MgY3Cu8 [Cm, no. 8] by r2SCAN+SOC => electronic density of states near the Fermi level (within about 0.4 eV) 0.559 states/eV per atom